WS₂ in P6₃/mmc, freestanding sheet, layer count 1
functional: PET-OMAD-S+D3(BJ) (machine-learned potential)
cleavage energy: 0.91 J/m²